Calculated properties

DFT-HSE06 run on Ge5Si3Sn4 [Cm, monoclinic] finished: formation energy = 0.10 eV per atom
DFT-PBEsol run on AgGa4Ir3La2 [P-4m2, tetragonal], neutral La-on-Ga antisite (site 2 of 3), supercell of 30 atoms finished: DOS within ~0.4 eV of EF = 0.624 states/eV per atom
DFT-PBEsol run on AlCuIrMg [F-43m, cubic] (remark: doubtful) finished: DOS within ~0.4 eV of EF = 0.374 states/eV per atom
MS-B86bl run on MnNiSn (110) surface [F-43m, cubic], 10.2 Å thin film (remark: doubtful) finished: spin polarization near the Fermi level = -0.23 %
DFT-HSE06 run on CoMgZr (001) surface [Cmcm, orthorhombic], 11.9 Å thin film finished: WF = 3.63 eV
RS-DDH run on SrPSe3 [P21/c], Bi substituting for Se (site 2 of 3), 1 in 24 finished: calculated E_LUMO − E_HOMO = 1.309 eV, cell spin magnetic moment = 1 μB, highest spin moment of any atom = 0.320 μB
DFT-PBEsol run on As2CuNb6 [P-62m, hexagonal] finished: formation energy = -0.30 eV per atom
DFT-r2SCAN run on HRbS [R3m, rhombohedral], K on the Rb site, sublattice concentration 1/12 finished: ΔE_sub = 0.02 eV
DFT (LDA) run on Al2SSeTe [Cc, monoclinic] finished: average volume per atom = 27.0 A^3/atom
DFT-PBEsol run on BaInPt4 [F-43m, cubic], neutral He interstitial, supercell of 24 atoms finished: DOS within ~0.4 eV of EF = 0.380 states/eV per atom
DFT (LDA) run on KSb2Se4 [P-1, triclinic], neutral Se-on-Sb antisite (5-fold site), 28-atom supercell, referenced to the pure elements (remark: doubtful: it includes the strain energy of another functional's geometry) finished: energy of formation = 1.54 eV
DFT-PBEsol run on AlAs5BGa3 [Cm, monoclinic] finished: directionally averaged hole effective mass (harmonic mean) = 0.131 m0, G_VRH = 49.17 GPa, aggregate Young's modulus Y (VRH) = 122.0 GPa, ν_VRH = 0.241, estimated Vickers hardness (empirical correlation) = 7.425 GPa